PBE0-D3(BJ)//ωB97X-D3(BJ) run on the gas-phase dissociative ionization e⁻ + Ge(allyl)Cl3 → Ge(allyl)Cl2 + Cl⁺ + 2 e⁻ (remark: not checked against measurements) finished: thermochemical threshold energy at 0 K = 16.86 eV
PBE0-D3(BJ)//ωB97X-D3(BJ) run on gas-phase dissociative ionization e⁻ + Al(iBu)2 → Al(iBu) + iBu⁺ (rearranged) + 2 e⁻ (remark: not checked against measurements) finished: thermochemical threshold energy at 0 K = 8.29 eV
B2GP-PLYP-D3(BJ)//ωB97X-D3(BJ) run on gas-phase dissociative electron attachment e⁻ + Hnacnac → nacnac⁻ + H, parent molecule: N,N'-dimethyl-2,4-pentanediimine (enamine), nacnac: the neutral radical of the N,N'-dimethyl-2,4-pentanediiminato ligand (remark: not checked against measurements) finished: thermochemical threshold energy at 0 K = 2.11 eV
r2SCAN-D4//ωB97X-D3(BJ) run on the gas-phase dissociative ionization e⁻ + CoCl2(AsH3) → CoCl2 + AsH3⁺ + 2 e⁻ (remark: not checked against measurements) finished: thermochemical threshold energy at 0 K = 10.31 eV
r2SCAN-D4//ωB97X-D3(BJ) run on the gas-phase dissociative ionization e⁻ + Pd(CO) → Pd + CO⁺ + 2 e⁻ (remark: not checked against measurements) finished: thermochemical threshold energy at 0 K = 16.25 eV
r2SCAN-D4//ωB97X-D3(BJ) run on gas-phase ion-pair process e⁻ + P(SH)3 → P(SH)2⁺ + SH⁻ + e⁻ (remark: not checked against measurements) finished: thermochemical threshold energy at 0 K = 7.67 eV
r2SCAN-D4//ωB97X-D3(BJ) run on reaction MoHCl(g) + e⁻ → MoCl⁺(g) + H⁻(g) + e⁻ (remark: not checked against measurements) finished: thermochemical threshold energy at 0 K = 10.07 eV
B2GP-PLYP-D3(BJ)//ωB97X-D3(BJ) run on reaction CFBrI2(g) + e⁻ → CFI2⁺(g) + Br⁻(g) + e⁻ (remark: not checked against measurements) finished: thermochemical threshold energy at 0 K = 6.79 eV
ωB97M-V//ωB97X-D3(BJ) run on dissociative electron attachment to gas-phase Ir(SiH3) giving Ir⁻ + SiH3 (remark: not checked against measurements) finished: thermochemical threshold energy at 0 K = 1.64 eV
CCSD(T)//ωB97X-D3(BJ) run on Sb(OH)2 + O⁺ + 2e⁻ channel in the electron ionization of gas-phase SbO(OH)2 (remark: not checked against measurements) finished: thermochemical threshold energy at 0 K = 16.74 eV
PBE0-D3(BJ)//ωB97X-D3(BJ) run on gas-phase dissociative electron attachment e⁻ + HfCpMe3 → HfMe3⁻ + Cp (remark: not checked against measurements) finished: thermochemical threshold energy at 0 K = 4.19 eV
ωB97M-V//ωB97X-D3(BJ) run on gas-phase ion-pair formation e⁻ + SiMe2(NEtMe) → SiMe(NEtMe)⁺ + CH3⁻ + e⁻ (remark: not checked against measurements) finished: thermochemical threshold energy at 0 K = 9.39 eV